MACE-MPA-0 (machine-learned potential) gives Pb_Sb (next to 3 Cd and 1 Sb) in cadmium thallium antimonide Cd3Tl2Sb3 (space group #2) (1/12 substitution) a substitution energy E_sub of 0.54 eV.
SevenNet-0 (machine-learned potential) predicts that Ti4GaC2As (space group #187) has an elastic stiffness constant C44 of 75.21 GPa, an isotropic Poisson ratio (VRH) of 0.302, an aggregate compressional wave velocity VP of 6.445 km/s, an isotropic aggregate VS of 3.432 km/s and a Debye temperature ΘD from the average sound velocity of 477.3 K.
SevenNet-0 (machine-learned potential) predicts that Sc substituting for In (site 2 of 4) in In4GaAl3N8 (space group Pm) (1 in 8) has a substitution energy E_sub of -3.50 eV.
DFT (r2SCAN) gives the (10-10) surface of calcium copper germanide Ca2Cu3Ge (space group #194) (13.8-Å-thick slab) an average distance from each atom to its closest neighbor of 2.669 Å, a separation of the film's two opposite outermost atomic planes of 12.71 Å and a closest atom–atom distance of 2.449 Å.
rVV10 predicts that Cu_i⁰ in Hf2ZrS3Se3 (space group #157) (27 atoms per supercell) (remark: doubtful) has a total spin magnetic moment of the cell of 0.241 μB and a maximum local spin moment of 0.023 μB.
DFT (PBEsol) predicts that the (001) surface of yttrium gold silicide YAuSi (space group #62) (7.7-Å-thick slab) has a surface energy σ of 1.69 J m⁻².
DFT (PBEsol) predicts that the strontium silver oxide SrAgO2 (space group #12) has a ΔEf of -1.57 eV per atom.
SOGGA predicts that the tantalum tungsten selenide TaW3Se8 (space group #44) has a N(E) within ~0.4 eV of EF of 0.293 states/eV per atom.